DFT results

The band of the Si-O stretch of O bonded to Hf and Si (mixed with the Hf-O stretch of O bonded to Hf and Si; one mode per cell) at the reacting site before the step O-HfBr3* + H → O-HfBr2* + HBr (earlier: HfBr4 binds at O-H and loses Br as HBr) on α-cristobalite SiO2(101) surface with 4.9 single silanol groups per nm² (1.6 nm² supercell) was studied in PBEsol (remark: not checked against measurements; rough, from few k-points), where its infrared intensity (per cell, summed over both in-plane directions) equals 280 km/mol.